DFT results

formula; theory; remark; reaction energy E_rxn, non-interacting separate adsorbates [eV]
the reaction SiCl3CH3* → SiCl2CH3* + Cl* on Ni/Si-terminated NiSi(010) (axes b < a < c); rev-vdW-DF2; not checked against measurements; -1.10